* Ge2Sb2Se5 (#164), neutral Sb-site vacancy, Sb-rich: r2SCAN+rVV10 unrelaxed defect formation energy 1.30 eV
* L12 Pt3Sn (#221): r2SCAN meta-GGA position of the lowest plasmon resonance 19.74 eV
* PtAuZn4 (#12), 197Au nuclear gamma resonance (NGR) spectrum: r2SCAN meta-GGA quadrupole splitting ΔEQ of Au 1.24 mm/s, EFG Vzz (Au) 11.0 ×10²¹ V/m², Au-site field-gradient asymmetry parameter 0.64
* Na2TiF6 (#150): r2SCAN meta-GGA square root of the per-axis mean-square displacement (MSD) of Na at 0 K 0.068 Å, square root of the per-axis mean-square displacement (MSD) of Ti at 0 K 0.047 Å, square root of the per-axis mean-square displacement (MSD) of F at 0 K 0.072 Å